{"compound": "barium praseodymium manganese oxide BaPrMn2O5", "space_group": "P4/mmm", "method": "r2SCAN+U", "mean Ba Bader volume [Å^3]": 22.4, "mean Pr Bader volume [Å^3]": 16.2, "mean Mn Bader volume [Å^3]": 9.8, "mean O Bader volume [Å^3]": 13.1}
{"compound": "Ba-Pt-Cu compound Ba3Pt8Cu", "space_group": "R3m", "method": "r2SCAN meta-GGA", "first-neighbor distance r(Pt–Cu) [angstrom]": 2.66, "distance between nearest platinum atoms [angstrom]": 2.71, "first-neighbor distance r(Ba–Pt) [angstrom]": 3.11}
{"compound": "Ba-Y-Mg compound BaY2Mg3", "space_group": "P4/mmm", "method": "r2SCAN meta-GGA", "interband imaginary permittivity ε″ at 0.5 eV": 74, "interband imaginary permittivity ε″ at 0.75 eV": 31, "interband imaginary permittivity ε″ at 1 eV": 25, "interband imaginary permittivity ε″ at 1.25 eV": 22, "interband imaginary permittivity ε″ at 1.5 eV": 18, "interband imaginary permittivity ε″ at 2 eV": 12}
{"compound": "Sc2IrGa", "space_group": "Fm-3m", "method": "r2SCAN meta-GGA", "intensity reflection coefficient at 450 nm [%]": 39, "intensity reflection coefficient at 550 nm [%]": 29, "intensity reflection coefficient at 633 nm [%]": 42, "intensity reflection coefficient at 650 nm [%]": 46}
{"compound": "Sc-Ag-Zn compound ScAgZn11", "space_group": "C2/m", "method": "r2SCAN meta-GGA", "E_f [eV/atom]": -0.14}
{"compound": "magnesium aluminum vanadium oxide MgAlVO4", "space_group": "Imma", "method": "r2SCAN+U shifted to the HSE06 gap", "refractive index extrapolated to infinite wavelength": 1.86, "high-frequency relative permittivity": 3.46, "refractive index at 589 nm": 1.89, "optical birefringence (λ → ∞)": 0.076, "birefringence value (Δn) at λ = 589 nm": 0.086, "Abbe's number": 35}
{"compound": "lanthanum nickel platinum germanide La3Ni2Pt2Ge4", "space_group": "Immm", "method": "r2SCAN meta-GGA", "Pt 5d orbital occupancy per atom": 9.0, "Pt 5d-band center vs. EF (occupied states) [eV]": -3.50, "Ge 4s orbital occupancy per atom": 1.4, "Ge 4s-band center vs. EF (occupied states) [eV]": -8.93, "Ge 4p orbital occupancy per atom": 3.0, "Ge 4p-band center vs. EF (occupied states) [eV]": -3.01}
{"compound": "calcium zinc silicide Ca3Zn2Si2", "space_group": "C2/m", "method": "r2SCAN meta-GGA", "mean Ca Bader volume [Å^3]": 14.9, "mean Zn Bader volume [Å^3]": 23.7, "mean Si Bader volume [Å^3]": 34.0}
{"compound": "Ni-Cu compound NiCu", "space_group": "Cm", "method": "r2SCAN meta-GGA", "N(EF) [per eV per atom]": 0.80}
{"compound": "cesium iridium arsenide CsIr2As2", "space_group": "I4/mmm", "system": "193Ir Mössbauer parameters", "method": "r2SCAN meta-GGA", "iridium isomer shift referenced to metallic iridium [mm/s]": -0.75}
{"compound": "LuNiOsSi2", "space_group": "I-4m2", "method": "r2SCAN meta-GGA", "worst-axis resistivity scaling figure of merit ρ0 × λ [×10⁻¹⁶ Ω m²]": 18.1}
{"compound": "Ca3GeSi2O9", "space_group": "P-1", "method": "r2SCAN meta-GGA", "mh* (8° from c*) [m0]": 4.9, "hole effective mass at 3° from the b axis [m0]": 11, "hole effective mass mh* at 8° from [100] [m0]": 12}
{"compound": "Sc-Ag-Zn compound Sc3Ag2Zn3", "space_group": "P-62m", "method": "r2SCAN meta-GGA", "width of the energy range where the principal components of Re ε differ in sign [eV]": 0.00, "⟨ε2^inter⟩ (800–2500 nm)": 36}
{"compound": "scandium copper phosphide ScCu2P2", "space_group": "P-3m1", "method": "r2SCAN meta-GGA", "Sc 3d orbital occupancy per atom": 1.9, "Sc 3d-band center vs. EF (occupied states) [eV]": -2.48, "Cu 3d orbital occupancy per atom": 9.7, "Cu 3d-band center vs. EF (occupied states) [eV]": -3.23, "P 3p orbital occupancy per atom": 4.2, "P 3p-band center vs. EF (occupied states) [eV]": -3.46}
{"compound": "magnesium aluminum sulfide MgAl2S4", "space_group": "I-4", "method": "r2SCAN meta-GGA", "energy separation ΔE to the next valence band [eV]": 0.10}
{"compound": "La4SiBi2", "space_group": "I-42d", "method": "r2SCAN+rVV10", "Bi 6s orbital occupancy per atom": 1.6, "Bi 6s-band center vs. EF (occupied states) [eV]": -10.84, "Bi 6p orbital occupancy per atom": 3.6, "Bi 6p-band center vs. EF (occupied states) [eV]": -2.42}
{"compound": "Sc2CoIr", "space_group": "P4/mmm", "method": "r2SCAN meta-GGA", "unscreened Drude plasma energy [eV]": 4.00, "minimum unscreened ħω_p over polarizations [eV]": 3.61, "lowest plasmon energy ħω_pl [eV]": 13.45, "fraction of incident sunlight absorbed by an opaque specimen [%]": 46, "visible transmittance T_vis at a film thickness of 10 nm [%]": 31, "width of the energy range where the principal components of Re ε differ in sign [eV]": 0.00}
{"compound": "thulium ruthenium germanide Tm3Ru2Ge3", "space_group": "Cmcm", "method": "r2SCAN meta-GGA", "EFG Vzz (Ru) [×10²¹ V/m²]": -6.08, "asymmetry parameter of the electric field gradient at Ru": 0.55, "abs(CQ) for Ru [MHz]": 67.6, "highest Ru NQR frequency [MHz]": 19.3}
{"compound": "ThCsS2F", "space_group": "P21/m", "method": "r2SCAN+rVV10", "atomic volume [Å³/atom]": 30.9}
{"compound": "LiMnC2O6", "space_group": "P-1", "method": "r2SCAN+U shifted to the HSE06 gap", "n (λ = 589 nm, E at 42° to c)": 1.65, "real part of the refractive index at 589 nm with the electric field 55° off the b axis": 1.98, "refractive index at 589 nm in a direction 21° from the a axis": 2.14}
{"compound": "Pt(NH3)4Cl2·4NH3", "space_group": "P21/c", "method": "r2SCAN+rVV10", "first-neighbor distance r(N–H) [angstrom]": 1.02, "first-neighbor distance r(Pt–N) [angstrom]": 2.05, "first-neighbor distance r(H–Cl) [angstrom]": 2.29}
{"compound": "europium fluoride EuF3", "space_group": "P-3m1", "method": "r2SCAN meta-GGA", "conduction-band effective mass [m0]": 8.20}
{"compound": "Hg3CdS4", "space_group": "I-42m", "method": "r2SCAN+rVV10", "ab-plane effective electron mass [m0]": 0.042, "electron effective mass along c [m0]": 0.042}
{"compound": "V5Si3B", "space_group": "P63/mcm", "method": "r2SCAN meta-GGA", "atomic volume [Å³/atom]": 11.9}